{"formula": "amorphous In-Zn oxide (In:Zn = 1:2)", "case": "O atom (bonded to 1 In and 3 Zn; 2.95 Å from the defect) at interstitial H (charge +1; as a hydroxyl; nearest metals Zn at 2.5 Å, Zn at 2.5 Å, Zn at 2.7 Å, Zn at 2.7 Å and In at 2.8 Å)", "xc": "LAK on r²SCAN geometries", "remark": "such values missed their lab check; a learned potential made the glass; the sign means little, as η is near 1", "¹⁷O quadrupole coupling constant (C_Q) [MHz]": 1.26}
{"formula": "amorphous In-Ga-Zn oxide (In:Ga:Zn = 1:1:2)", "case": "O atom (bonded to 2 Ga and 1 Zn; 3.32 Å from the defect) at an O vacancy (charge 0; the missing O was bonded to 2 Ga and 1 Zn; nearest metals Ga at 1.5 Å, Ga at 1.7 Å, Zn at 2.0 Å, Zn at 3.5 Å and Ga at 3.6 Å)", "xc": "LAK on r²SCAN geometries", "remark": "such values missed their lab check; a learned potential made the glass", "¹⁷O quadrupole coupling constant (C_Q) [MHz]": 4.97}
{"formula": "amorphous In-Ga-Zn oxide (In:Ga:Zn = 3:2:1)", "case": "O atom (bonded to 3 In and 1 Zn at 1.95 to 2.54 Å), defect-free, quenched sample 3", "xc": "HSE06 on r²SCAN geometries", "remark": "such values missed their lab check; a learned potential made the glass", "¹⁷O quadrupole coupling constant (C_Q) [MHz]": 1.85}
{"formula": "amorphous indium zinc oxide with an atomic In:Zn ratio of 2:1", "case": "O atom (bonded to 2 In and 2 Zn; 3.75 Å from the defect) at an O vacancy holding two H (charge +2; as one H on metal and a hydroxyl; the missing O was bonded to 4 In; nearest metals In at 1.9 Å, In at 2.0 Å, In at 2.4 Å, In at 2.6 Å and In at 3.3 Å)", "xc": "HSE06 on r²SCAN geometries", "remark": "such values missed their lab check; a learned potential made the glass; includes a lasting rearrangement of the glass; the sign means little, as η is near 1", "¹⁷O quadrupole coupling constant (C_Q) [MHz]": -4.30}
{"formula": "amorphous In-Ga-Zn oxide (In:Ga:Zn = 1:4:1)", "case": "O atom (bonded to 1 In and 2 Ga; 3.14 Å from the defect) at an O vacancy (charge 0; the missing O was bonded to 2 Ga and 1 Zn; nearest metals Zn at 1.3 Å, Ga at 1.5 Å, Ga at 2.9 Å, Ga at 3.2 Å and Ga at 3.3 Å)", "xc": "r2SCAN", "remark": "such values missed their lab check; a learned potential made the glass; the sign means little, as η is near 1", "¹⁷O quadrupole coupling constant (C_Q) [MHz]": 3.69, "asymmetry parameter η of the electric field gradient tensor": 1}
{"formula": "amorphous 1:3:6 indium-gallium-zinc oxide", "case": "O atom (bonded to 4 Zn; 2.73 Å from the defect) at an O vacancy (charge +2; the missing O was bonded to 1 Ga and 3 Zn; nearest metals Zn at 1.7 Å, Ga at 2.3 Å, Ga at 2.6 Å, Zn at 2.8 Å and Zn at 2.8 Å)", "xc": "r2SCAN", "remark": "such values missed their lab check; a learned potential made the glass; includes a lasting rearrangement of the glass", "¹⁷O quadrupole coupling constant (C_Q) [MHz]": -1.51, "asymmetry parameter η of the electric field gradient tensor": 0.87}
{"formula": "amorphous 1:1:4 indium-gallium-zinc oxide", "case": "O atom (bonded to 1 In, 1 Ga and 2 Zn; 3.24 Å from the defect) at an O vacancy (charge +2; the missing O was bonded to 1 In and 3 Zn; nearest metals Zn at 1.8 Å, Zn at 2.0 Å, Zn at 2.2 Å, In at 2.4 Å and Ga at 3.5 Å)", "xc": "r2SCAN", "remark": "such values missed their lab check; a learned potential made the glass", "¹⁷O quadrupole coupling constant (C_Q) [MHz]": 2.43, "asymmetry parameter η of the electric field gradient tensor": 0.67}
{"formula": "amorphous In-Zn oxide (In:Zn = 1:5)", "case": "O atom (bonded to 4 Zn; 3.63 Å from the defect) at interstitial H (charge +1; as a hydroxyl; nearest metals Zn at 2.3 Å, Zn at 2.4 Å, Zn at 2.5 Å, Zn at 2.6 Å and Zn at 3.1 Å)", "xc": "HSE06 on r²SCAN geometries", "remark": "such values missed their lab check; a learned potential made the glass", "¹⁷O quadrupole coupling constant (C_Q) [MHz]": -2.14}
{"formula": "amorphous 2:3:1 indium-gallium-zinc oxide", "case": "O atom (bonded to 2 In and 1 Ga; 3.65 Å from the defect) at interstitial H (charge -1; as a hydroxyl; nearest metals Zn at 2.2 Å, In at 2.4 Å, In at 2.6 Å, In at 2.8 Å and Ga at 3.3 Å)", "xc": "LAK on r²SCAN geometries", "remark": "such values missed their lab check; a learned potential made the glass; metals trap two of the electrons, and in HSE06 such forms are almost never as stable as charge +1", "¹⁷O quadrupole coupling constant (C_Q) [MHz]": 5.37}
{"formula": "amorphous gallium zinc oxide with an atomic Ga:Zn ratio of 2:1", "case": "O atom (bonded to 1 Ga and 2 Zn; 3.77 Å from the defect) at interstitial H (charge -1; as a hydroxyl; nearest metals Ga at 2.2 Å, Ga at 2.2 Å, Zn at 2.4 Å, Ga at 2.9 Å and Ga at 3.1 Å)", "xc": "LAK on r²SCAN geometries", "remark": "such values missed their lab check; a learned potential made the glass; metals trap two of the electrons", "¹⁷O quadrupole coupling constant (C_Q) [MHz]": 4.32}
{"formula": "amorphous 3:1:1 indium-gallium-zinc oxide", "case": "O atom (bonded to 2 In and 1 Ga at 1.94 to 2.12 Å), melt-quench model no. 7, without defects", "xc": "r2SCAN", "remark": "such values missed their lab check; a learned potential made the glass", "¹⁷O quadrupole coupling constant (C_Q) [MHz]": 3.95, "asymmetry parameter η of the electric field gradient tensor": 0.44}
{"formula": "amorphous gallium zinc oxide with an atomic Ga:Zn ratio of 5:1", "case": "O atom (bonded to 3 Ga; to 2 Ga and 1 Zn without the defect; 2.23 Å from the defect) at an O vacancy holding two H (charge 0; as two H on metals; the missing O was bonded to 3 Ga; nearest metals Ga at 1.7 Å, Ga at 1.9 Å, Ga at 2.1 Å, Zn at 2.9 Å and Ga at 3.0 Å)", "xc": "HSE06 on r²SCAN geometries", "remark": "such values missed their lab check; a learned potential made the glass", "¹⁷O quadrupole coupling constant (C_Q) [MHz]": 6.37}
{"formula": "amorphous In-Ga oxide (In:Ga = 1:1)", "case": "O atom (bonded to 1 In and 2 Ga; 3.80 Å from the defect) at an O vacancy holding one H (charge +1; as H on metal; the missing O was bonded to 1 In and 2 Ga; nearest metals Ga at 1.6 Å, In at 2.1 Å, Ga at 2.1 Å, In at 3.5 Å and Ga at 3.7 Å)", "xc": "r2SCAN", "remark": "such values missed their lab check; a learned potential made the glass", "¹⁷O quadrupole coupling constant (C_Q) [MHz]": 4.37, "asymmetry parameter η of the electric field gradient tensor": 0.89}
{"formula": "amorphous indium gallium oxide with an atomic In:Ga ratio of 2:1", "case": "O atom (bonded to 3 In; 2.56 Å from the defect) at an O vacancy holding one H (charge +1; as H on metal; the missing O was bonded to 4 In; nearest metals In at 2.0 Å, In at 2.2 Å, In at 2.3 Å, In at 2.6 Å and In at 3.6 Å)", "xc": "r2SCAN", "remark": "such values missed their lab check; a learned potential made the glass", "¹⁷O quadrupole coupling constant (C_Q) [MHz]": 5.57, "asymmetry parameter η of the electric field gradient tensor": 0.37}
{"formula": "amorphous InGaZnO4 (cooled at 270 K/ps)", "case": "O atom (bonded to 3 In and 1 Zn; 3.20 Å from the defect) at an O vacancy with one H 3.0 Å away (charge -1; as H on metal; the missing O was bonded to 1 In, 1 Ga and 1 Zn; the metals nearest to the vacant site are Zn at 1.6 Å, In at 2.0 Å, Ga at 2.5 Å, Zn at 3.1 Å and Zn at 3.5 Å)", "xc": "r2SCAN", "remark": "such values missed their lab check; a learned potential made the glass; it may ionize in a larger cell; metals trap two of the electrons, and in HSE06 such forms are almost never as stable as charge +1; includes a lasting rearrangement of the glass", "¹⁷O quadrupole coupling constant (C_Q) [MHz]": -1.47, "asymmetry parameter η of the electric field gradient tensor": 0.59}
{"formula": "amorphous indium zinc oxide with an atomic In:Zn ratio of 5:1", "case": "O atom (bonded to 4 In; 3.13 Å from the defect) at interstitial H (charge -1; as H on metal; nearest metals In at 1.8 Å, In at 1.9 Å, In at 2.1 Å, Zn at 3.1 Å and In at 3.4 Å)", "xc": "LAK on r²SCAN geometries", "remark": "such values missed their lab check; a learned potential made the glass; the structure isn't a minimum in HSE06; usually not the lowest form at this charge", "¹⁷O quadrupole coupling constant (C_Q) [MHz]": 2.29}
{"formula": "amorphous indium gallium oxide with an atomic In:Ga ratio of 1:5", "case": "O atom (bonded to 3 Ga; 3.23 Å from the defect) at interstitial H (charge -1; as a hydroxyl; nearest metals Ga at 2.6 Å, Ga at 2.6 Å, Ga at 2.7 Å, Ga at 2.8 Å and Ga at 3.0 Å)", "xc": "HSE06 on r²SCAN geometries", "remark": "such values missed their lab check; a learned potential made the glass; metals trap two of the electrons, and in HSE06 such forms are almost never as stable as charge +1; includes a lasting rearrangement of the glass; the sign means little, as η is near 1", "¹⁷O quadrupole coupling constant (C_Q) [MHz]": -3.96}
{"formula": "amorphous 1:2:1 indium-gallium-zinc oxide", "case": "O atom (bonded to 1 In and 2 Ga at 1.85 to 2.10 Å), melt-quench model no. 6, without defects", "xc": "r2SCAN", "remark": "such values missed their lab check; a learned potential made the glass", "¹⁷O quadrupole coupling constant (C_Q) [MHz]": 6.94, "asymmetry parameter η of the electric field gradient tensor": 0.06}
{"formula": "amorphous Ga-Zn oxide (Ga:Zn = 1:5)", "case": "O atom (bonded to 1 Ga and 2 Zn at 1.86 to 1.95 Å), defect-free, quenched sample 6", "xc": "r2SCAN", "remark": "such values missed their lab check; a learned potential made the glass", "¹⁷O quadrupole coupling constant (C_Q) [MHz]": 4.49, "asymmetry parameter η of the electric field gradient tensor": 0.63}
{"formula": "non-crystalline Ga2O3", "case": "O atom (neighbours Ga at 1.90 Å (which has 4 O), Ga at 1.93 Å (4 O), Ga at 1.96 Å (5 O); 2.3 Å from the defect) at an O vacancy holding one H (charge +1; as H on metal; the missing O was bonded to 3 Ga; nearest metals Ga at 1.9 Å, Ga at 1.9 Å, Ga at 2.2 Å, Ga at 3.2 Å and Ga at 3.4 Å)", "xc": "r2SCAN", "remark": "such values missed their lab check; a learned potential made the glass", "¹⁷O quadrupole coupling constant (C_Q) [MHz]": 5.04, "asymmetry parameter η of the electric field gradient tensor": 0.26}
{"formula": "amorphous indium zinc oxide with an atomic In:Zn ratio of 1:3", "case": "O atom (bonded to 2 In and 2 Zn; to 1 In and 2 Zn without the defect; 3.99 Å from the defect) at an O vacancy (charge +2; the missing O was bonded to 1 In and 3 Zn; nearest metals Zn at 2.1 Å, Zn at 2.1 Å, In at 2.5 Å, Zn at 2.8 Å and In at 3.3 Å)", "xc": "HSE06 on r²SCAN geometries", "remark": "such values missed their lab check; a learned potential made the glass; the sign means little, as η is near 1", "¹⁷O quadrupole coupling constant (C_Q) [MHz]": 2.26}
{"formula": "amorphous gallium zinc oxide with an atomic Ga:Zn ratio of 1:1", "case": "O atom (bonded to 1 Ga and 3 Zn; 3.62 Å from the defect) at interstitial H (charge -1; as a hydroxyl; nearest metals Ga at 2.5 Å, Zn at 2.6 Å, Zn at 2.8 Å, Zn at 2.8 Å and Ga at 3.1 Å)", "xc": "r2SCAN", "remark": "such values missed their lab check; a learned potential made the glass; metals trap two of the electrons; includes a lasting rearrangement of the glass", "¹⁷O quadrupole coupling constant (C_Q) [MHz]": 2.92, "asymmetry parameter η of the electric field gradient tensor": 0.61}
{"formula": "amorphous gallium zinc oxide with an atomic Ga:Zn ratio of 1:2", "case": "O atom (bonded to 4 Zn at 1.93 to 2.04 Å), melt-quench model no. 5, without defects", "xc": "r2SCAN", "remark": "such values missed their lab check; a learned potential made the glass", "¹⁷O quadrupole coupling constant (C_Q) [MHz]": 3.41, "asymmetry parameter η of the electric field gradient tensor": 0.48}
{"formula": "amorphous 4:1:1 indium-gallium-zinc oxide", "case": "O atom (bonded to 1 In, 1 Ga and 1 Zn; to 2 In, 1 Ga and 1 Zn without the defect; 2.66 Å from the defect) at an O vacancy holding one H (charge -1; as H on metal; the missing O was bonded to 3 In; nearest metals In at 1.4 Å, In at 2.2 Å, In at 2.6 Å, In at 3.6 Å and Ga at 3.8 Å)", "xc": "r2SCAN", "remark": "such values missed their lab check; a learned potential made the glass; metals trap two of the electrons, and in HSE06 such forms are almost never as stable as charge +1; includes a lasting rearrangement of the glass", "¹⁷O quadrupole coupling constant (C_Q) [MHz]": 5.04, "asymmetry parameter η of the electric field gradient tensor": 0.25}
{"formula": "amorphous indium gallium oxide with an atomic In:Ga ratio of 3:1", "case": "O atom (bonded to 4 In; 3.45 Å from the defect) at an O vacancy holding one H (charge -1; as H on metal; the missing O was bonded to 4 In; nearest metals In at 2.0 Å, In at 2.3 Å, In at 2.3 Å, In at 2.3 Å and In at 3.6 Å)", "xc": "HSE06 on r²SCAN geometries", "remark": "such values missed their lab check; a learned potential made the glass; it may ionize in a larger cell; metals trap two of the electrons, and in HSE06 such forms are almost never as stable as charge +1", "¹⁷O quadrupole coupling constant (C_Q) [MHz]": 2.91}
{"formula": "amorphous 4:2:3 indium-gallium-zinc oxide", "case": "O atom (bonded to 2 In and 1 Ga; 2.58 Å from the defect) at an O vacancy with one H 2.2 Å away (charge -1; as H on metal; the missing O was bonded to 1 In, 1 Ga and 2 Zn; the metals nearest to the vacant site are Zn at 1.4 Å, Ga at 1.5 Å, Zn at 2.0 Å, In at 2.4 Å and Zn at 3.4 Å)", "xc": "HSE06 on r²SCAN geometries", "remark": "such values missed their lab check; a learned potential made the glass; it may ionize in a larger cell; metals trap two of the electrons, and in HSE06 such forms are almost never as stable as charge +1", "¹⁷O quadrupole coupling constant (C_Q) [MHz]": 4.50}
{"formula": "amorphous indium gallium oxide with an atomic In:Ga ratio of 1:2", "case": "O atom (bonded to 2 In and 2 Ga at 1.90 to 2.28 Å), melt-quench model no. 6, without defects", "xc": "HSE06 on r²SCAN geometries", "remark": "such values missed their lab check; a learned potential made the glass; the sign means little, as η is near 1", "¹⁷O quadrupole coupling constant (C_Q) [MHz]": -1.88}
{"formula": "amorphous 5:1:3 indium-gallium-zinc oxide", "case": "O atom (bonded to 3 In and 1 Ga; 3.03 Å from the defect) at interstitial H (charge +1; as a hydroxyl; nearest metals In at 2.6 Å, In at 2.6 Å, In at 2.7 Å, In at 2.7 Å and In at 2.8 Å)", "xc": "r2SCAN", "remark": "such values missed their lab check; a learned potential made the glass; the sign means little, as η is near 1", "¹⁷O quadrupole coupling constant (C_Q) [MHz]": -1.90, "asymmetry parameter η of the electric field gradient tensor": 0.93}
{"formula": "amorphous 5:1:6 indium-gallium-zinc oxide", "case": "O atom (bonded to 2 In and 1 Zn; 3.76 Å from the defect) at interstitial H (charge +1; as a hydroxyl; nearest metals Zn at 2.5 Å, Zn at 2.5 Å, Zn at 2.5 Å, Zn at 2.6 Å and Zn at 2.8 Å)", "xc": "HSE06 on r²SCAN geometries", "remark": "such values missed their lab check; a learned potential made the glass; includes a lasting rearrangement of the glass", "¹⁷O quadrupole coupling constant (C_Q) [MHz]": 4.69}
{"formula": "amorphous In-Ga-Zn oxide (In:Ga:Zn = 1:3:2)", "case": "O atom (bonded to 1 In and 2 Ga; 3.05 Å from the defect) at interstitial H (charge -1; as a hydroxyl; nearest metals Ga at 2.4 Å, Ga at 2.7 Å, Ga at 2.7 Å, In at 2.7 Å and In at 2.8 Å)", "xc": "r2SCAN", "remark": "such values missed their lab check; a learned potential made the glass; metals trap two of the electrons, and in HSE06 such forms are almost never as stable as charge +1", "¹⁷O quadrupole coupling constant (C_Q) [MHz]": 4.60, "asymmetry parameter η of the electric field gradient tensor": 0.20}
{"formula": "amorphous In-Ga-Zn oxide (In:Ga:Zn = 2:1:1)", "case": "O atom (bonded to 2 In and 2 Ga; 3.64 Å from the defect) at an O vacancy holding one H (charge -1; as H on metal; the missing O was bonded to 2 In and 1 Ga; nearest metals In at 2.0 Å, In at 2.1 Å, Ga at 2.1 Å, Zn at 2.7 Å and Zn at 3.2 Å)", "xc": "HSE06 on r²SCAN geometries", "remark": "such values missed their lab check; a learned potential made the glass; it may ionize in a larger cell; metals trap two of the electrons, and in HSE06 such forms are almost never as stable as charge +1", "¹⁷O quadrupole coupling constant (C_Q) [MHz]": -2.84}
{"formula": "amorphous 3:1:2 indium-gallium-zinc oxide", "case": "O atom (bonded to 2 In and 1 Ga; 3.33 Å from the defect) at an O vacancy with one H 2.8 Å away (charge -1; as H on metal; the missing O was bonded to 1 In, 1 Ga and 2 Zn; the metals nearest to the vacant site are Ga at 1.5 Å, In at 1.8 Å, Zn at 2.7 Å, Zn at 2.9 Å and Zn at 3.0 Å)", "xc": "LAK on r²SCAN geometries", "remark": "such values missed their lab check; a learned potential made the glass; it may ionize in a larger cell; metals trap two of the electrons, and in HSE06 such forms are almost never as stable as charge +1", "¹⁷O quadrupole coupling constant (C_Q) [MHz]": 4.50}